Formula & Space group & Case & Method & d$_{min}$(Ag–Ag) [angstrom] & Closest Ag···Cu contact [angstrom] & d$_{min}$(Cu–Cu) [angstrom] \\
\hline
Cu & No. 225 & randomly placed Ag atoms on Cu sites, 12.0 per 100 lattice sites & PBEsol & 2.62 & 2.53 & 2.42 \\